Simulation summary

MS-PBEl predicts that MgCa4Te4S [Immm, orthorhombic] (remark: doubtful: the cell and its end members may not have kept one structure) has an excess enthalpy over a mechanical mixture of Immm Ca4MgS5 and Immm Ca4MgTe5 of 31.43 meV atom⁻¹.